Simulation summary

Formula; Case; Theory; Remark; Result
gaseous BH(CO); name: carbonylhydridoboron; CCSD(T)//ωB97X-D3(BJ); not checked against measurements; "vertical ionization potential 9.33 eV; adiabatic ionization energy 9.13 eV; electron affinity at the fixed neutral geometry 1.04 eV; EA_adiab 1.18 eV; vertical detachment energy (VDE) of the anion 1.24 eV"
gaseous YH2; name: yttrium dihydride; ωB97M-V//ωB97X-D3(BJ); not checked against measurements; "vertical ionization potential 6.21 eV; adiabatic ionization energy 6.14 eV; electron affinity at the fixed neutral geometry 0.76 eV; EA_adiab 0.82 eV; vertical detachment energy (VDE) of the anion 0.84 eV"
gaseous SeO(OH); name: hydroxooxoselenium; PBE0-D3(BJ)//ωB97X-D3(BJ); not checked against measurements; "vertical ionization potential 9.31 eV; adiabatic ionization energy 9.13 eV; electron affinity at the fixed neutral geometry 0.99 eV; EA_adiab 1.32 eV; vertical detachment energy (VDE) of the anion 1.52 eV"
gaseous GeCl2(NMe2); name: dichloro(dimethylamido)germanium; r²SCAN-D4//ωB97X-D3(BJ); not checked against measurements; "vertical ionization potential 8.11 eV; adiabatic ionization energy 7.50 eV; electron affinity at the fixed neutral geometry 1.92 eV; EA_adiab 2.85 eV; vertical detachment energy (VDE) of the anion 3.54 eV"
gaseous NEt2; name: diethylaminyl radical; CCSD(T)//ωB97X-D3(BJ); "not checked against measurements; spin-contaminated"; vertical ionization potential 9.34 eV
gaseous Hf(NH2)2; name: diamidohafnium; CCSD(T)//ωB97X-D3(BJ); "not checked against measurements; the spin-orbit correction may lower a closed shell slightly too much"; "vertical ionization potential 6.69 eV; adiabatic ionization energy 6.47 eV"
gaseous CrOCl; name: chlorooxochromium; ωB97M-V//ωB97X-D3(BJ); "not checked against measurements; spin-contaminated"; vertical ionization potential 9.52 eV
gaseous GaClI2; name: chlorodiiodogallium; r²SCAN-D4//ωB97X-D3(BJ); this method's mean absolute error is over its lab check's limit; vertical ionization potential 9.42 eV